At the OFR2 level, InSc₂Y₂N₅ [C2] (remark: doubtful: it includes the strain energy of another functional's geometry) shows a formation energy of -1.62 eV/atom.

According to PET-OMat-S+D3(BJ) (machine-learned potential), a neutral V_{Ga} center (next to 2 As, 1 P and 1 Sb) in Ga₆PAs₄Sb [Pm] (vs. pure elements, 24 atoms/cell) has a formation energy of 2.55 eV.

According to PET-OMat-S (machine-learned potential), Zr6IrBiSb [P-6] has an arithmetic mean of the Voigt and Reuss shear moduli of 46.40 GPa, a VRH Young's modulus of 121.8 GPa, a highest Gamma-point phonon wavenumber of the calculated cell of 214.9 cm-1, a ΔH_mix relative to Zr₆IrSb₂ (P6̄2m) and Zr₆IrBi₂ (P6̄2m) of -1.383 meV atom⁻¹, a Hill-averaged Poisson ratio of 0.313 and an aggregate compressional wave velocity VP of 4.401 km s⁻¹.

According to GGA-PBEsol, Al₂BP₂As [I4̄m2] has a single-crystal elastic constant C13 of 68.53 GPa, a single-crystal elastic constant C33 of 184.3 GPa, a single-crystal elastic constant C44 of 59.59 GPa, a Hill-averaged Poisson ratio of 0.270, a hardness (Vickers, empirical estimate) of 8.013 GPa and an aggregate compressional wave velocity VP of 7.368 km s⁻¹.

At the DFT-LDA level, a neutral V_{Sb} center (next to 2 Al and 2 In) in Al₃InAsSb₃ [Pm] (32-atom host supercell) (remark: doubtful) shows a total spin moment ms of the cell of 0.000 μB and a largest on-site spin moment of 0.000 μB.

At the DFT-LDA level, AuNi [P4/nmm] shows a D(E) averaged from about 0.2 eV below to about 0.2 eV above EF of 1.068 states/eV per atom, an average band velocity magnitude at EF of 2.637 10⁵ m/s, a spin polarization ratio near the Fermi energy of -55.49 %, a largest on-site spin moment of 0.414 μB, a magnetocrystalline anisotropy energy (positive for an easy axis) of 0.108 meV atom⁻¹ and a magneto-crystalline anisotropy energy (MAE) per volume (positive values favour an easy axis) of 1.302 MJ/m³.

According to PBEsol+D3(BJ), C substituting for O in ceria (CeO2) [Fm-3m] (6.25% C) has a total spin moment ms of the cell of 2 μB and a largest on-site spin moment of 0.446 μB.

According to GGA-PBEsol, SnCuScS₃ [Cmc2₁] has a formation energy of -1.06 eV/atom.

According to HISS, FeSeS(010) [P2₁/c] (11.0 Å thick) (remark: doubtful: the k-points may have missed a band edge, or a crossing of bands) has a theoretical Eg of 2.32 eV.

At the optB88-vdW level, a neutral V_{S} center in Li₄SSe [P4/mmm] (48-atom host supercell) shows a theoretical largest gap near EF of 1.728 eV and a theoretical ε(lowest unoccupied) − ε(highest occupied) of 1.150 eV.

According to r2SCAN meta-GGA, the (001) surface of ScPtAl [Pnma] (7.5 Å film) has a mean NN distance of 2.553 Å, a slab thickness d between the centres of the outermost atoms of 6.127 Å and a smallest interatomic separation of 2.499 Å.

According to SOGGA11-X, Hg₄Cd₂S₃Se₃ [Cm] has a strong-absorption onset (α = 10 μm⁻¹) of 2.868 eV, a reflectance (589 nm) of 20.09 %, a real part of the complex refractive index at 589 nm of 2.625, an extinction coefficient at 589 nm of 0.001, a real part of the complex refractive index at 193 nm of 2.215 and an extinction coefficient at 193 nm of 1.009.

At the WC level, a (001) film of Mg4Y3Cu2 (about 8 Å thick (on the ordered crystal's own axes), with Lu for the outermost Y) (remark: doubtful) shows a D(E) averaged from about 0.2 eV below to about 0.2 eV above EF of 0.738 states/eV per atom.

At the HSE06 hybrid DFT level, a neutral Na_{Rb} center in NaRb₂AsF₆ [Fm3̄m] (vs. pure elements, 40 atoms/cell) (remark: doubtful: it includes the strain energy of another functional's geometry) shows a formation energy of 0.26 eV.

According to PET-OMat-S (machine-learned potential), Ga₄CuIr₂Sr(112̄0) [R3̄m] (8.5 Å thick) has a surface energy σ of 0.89 J/m2.

According to MS0, a neutral V_{Fr} center in MoFr₂Cl₆ [Fm3̄m] (vs. pure elements, 36 atoms/cell) (remark: doubtful: it includes the strain energy of another functional's geometry) has a formation energy of 3.77 eV.

According to GGA-PBEsol, InAuSc [P6̄2m] has a single-crystal elastic constant C33 of 122.9 GPa, a single-crystal elastic constant C44 of 68.09 GPa, a Hill-averaged Poisson ratio of 0.280, an aggregate compressional wave velocity VP of 4.248 km s⁻¹, a transverse elastic wave velocity in the polycrystal of 2.350 km s⁻¹ and a θD^el of 287.6 K.

At the HSE06 hybrid DFT level, a Sb_{As} center (site 2 of 2) in Y₄SiAs₂Se [I4̄m2] (site fraction 1/8) shows a D(E) averaged from about 0.4 eV below to about 0.4 eV above EF of 0.121 states/eV per atom.

According to rVV10, a neutral Ga interstitial in Ga4TeSe3 [P21/m] (32-atom cell, from the pure elements) has a formation energy of 1.05 eV.

According to MACE-MPA-0 (machine-learned potential), a neutral Y_{In} center (site 3 of 3) in In₈AuY₂ [Cmmm] (vs. pure elements, 33 atoms/cell) has a formation energy of -0.40 eV.

According to HSE06 hybrid DFT, L12 Tl₃Y(111) (5.4 Å thick) (remark: doubtful) has a D(E) averaged from about 0.2 eV below to about 0.2 eV above EF of 0.486 states/eV per atom.

According to r2SCAN meta-GGA, Cd₃ZnTe₄ [P1] (remark: doubtful: it includes the strain energy of another functional's geometry) has a ΔH_mix relative to ZnTe (I4/m) and CdTe (I4/m) of 6.919 meV atom⁻¹.

At the DFT-LDA level, Cu₃AgCa₂P₄ [P4̄m2] shows a reflectance (589 nm) of 43.56 %, a real part of the complex refractive index at 589 nm of 3.401, a real part of the complex refractive index at 193 nm of 1.504 and an extinction coefficient at 193 nm of 1.865.

At the optB88-vdW level, Al₄N₃P [P3m1] shows a theoretical Eg of 0.00 eV.